DFT results

MnZn (P4/mmm), on the lattice of MnAl; r²SCAN; near-Fermi-level density of states (DOS, window half-width ≈ 0.2 eV): 0.656 states/eV per atom; Fermi-surface average of vF: 4.212 10⁵ m/s; DOS spin polarization near EF: -49.85 %; G_Hill: 59.09 GPa; VRH Young's modulus: 125.8 GPa; elastic modulus C11: 133.4 GPa
TlPbIBr2 (Cmc2_1); r²SCAN; average electron effective mass: 0.43 mₑ